Within PBE0@PBE, WZrO$_5$ [Pm, no. 6] ((001) plane strained biaxially by +2%, remaining dimensions unchanged) is found to have a calculated smallest direct gap of 3.373 eV.
Within PBEsol, ZrTi3O8 [P2/m] (-1% biaxial strain in the (010) plane) is found to have a calculated smallest direct gap of 2.058 eV.
Measurements on Ag2S (P21/c) at ambient pressure find a band gap of 0.9 eV (300 K). Ag2S [Fm-3m] (at 4 GPa) was studied in PBE0 (remark: doubtful: the k-mesh, or the interpolation on it, may be too coarse), where its calculated smallest direct gap equals 0.457 eV.
ZnMg$_2$S$_3$ [P3m1, no. 156] was studied in LDA, where its calculated smallest direct gap equals 2.288 eV.